DFT results

When tetragonal Sr₂BiF₂ (space group #139) is calculated with PBEsol, the density of states N(E) averaged over approximately EF ± 0.2 eV is 0.144 states/eV per atom.
When orthorhombic SrCaZnAs₂ (space group #36) is calculated with PET-MAD-S 1.6 (machine-learned potential) (remark: without LO-TO splitting), the highest optical phonon frequency at Γ is 264 cm-1.
We ran r2SCAN on the (100) face of tetragonal TiCuSb (space group #139) (11.6 Å film) and found that its surface energy is 1.23 J/m^2.
When neutral I on the Bi site in tetragonal LaBi₂O₄I (space group #123) (32-atom cell, from the pure elements) is calculated with r2SCAN, the E_form is 3.40 eV.
We ran HSE06 on the (010) face of monoclinic ordered Sn₀.₄Ge₀.₆S₀.₄Se₀.₆ (space group #8) (7.9 Å film) and found that its calculated energy gap is 1.29 eV.
We ran PBEsol on the (10-10) face of hexagonal TiPdAl (space group #194) (15.4 Å film) and found that its surface energy is 2.16 J/m^2.
When tetragonal TiCo₄Ge₆ (space group #121) is calculated with PBEsol, the density of states N(E) averaged over approximately EF ± 0.4 eV is 0.607 states/eV per atom, the modulus of rigidity (Hill average) is 65.25 GPa, the Hill-averaged Young's modulus is 172.0 GPa, the c11 is 261.9 GPa, the c12 is 89.10 GPa and the c13 is 112.3 GPa.
When Ni substituting for Ir in trigonal IrAg₂CuAl₄ (space group #156) (1 in 4) is calculated with r2SCAN, the density of states N(E) averaged over approximately EF ± 0.4 eV is 0.222 states/eV per atom.
We ran PBEsol on neutral Si on the Mg site (7-fold site) in trigonal Mg₆La₂Si₃ (space group #157) (66-atom cell, from the pure elements) and found that its E_form is 0.77 eV.
We ran r2SCAN on the (010) face of orthorhombic Fe₅As (space group #65) (5.9 Å film) (remark: doubtful) and found that its surface energy is 2.69 J/m^2.
When the neutral Nb vacancy in tetragonal TiNbCo₅Al (space group #123) (32-atom cell, from the pure elements) is calculated with SOGGA11 (remark: doubtful: it includes the strain energy of another functional's geometry), the E_form is 2.98 eV.
We ran r2SCAN+D3(BJ) on the (001) face of orthorhombic Ti₂AlO₅ (space group #63) (9.7 Å film) and found that its surface energy is 1.84 J/m^2.
When trigonal ScGeSb₃Te₇ (space group #156) is calculated with r2SCAN, the calculated largest Eg near the Fermi energy is 0.397 eV and the calculated energy gap between occupied and unoccupied states is 0.397 eV.
When the (101) face of tetragonal Ti₂Pd₃Ag (space group #123) (11.0 Å film) is calculated with mBEEF (remark: doubtful: it includes the strain energy of another functional's geometry), the surface energy is 1.65 J/m^2.
When Mn substituting for Au in Au2AgAlTe4 (space group I-42m) (1 in 8) is calculated with r2SCAN+rVV10, the density of states N(E) averaged over approximately EF ± 0.4 eV is 0.499 states/eV per atom, the spin polarization near the Fermi level is 5.16 %, the net spin magnetic moment per cell is 4.211 μ_B and the highest spin moment of any atom is 4.405 μ_B.
We ran PBEsol on Ga2Al5N7 (space group C2/m) and found that its Debye temperature (elastic) is 999.9 K.